CH<sub>2</sub>C(C)C(C)CH<sub>2</sub>/Ru(0001) adsorption system; rev-vdW-DF2; net charge of the adsorbed species by Bader analysis: -1.11 e; adsorbate-induced work function change, one adsorbate per 1.02 nm²: -0.57 eV; upper end of the adsorbate's harmonic vibrational spectrum: 3117 cm-1